Computed values

The Mg_Zn–Si_Zn center in zincite (ZnO) (charge +2, Cs symmetry, local vibrational mode: the 7th highest of 9 found about its light atoms, in a phonon gap) was studied in r²SCAN (remark: further local modes may be missing), where its vibration angle of the defect's Mg atom with respect to the c-axis equals 87 degrees.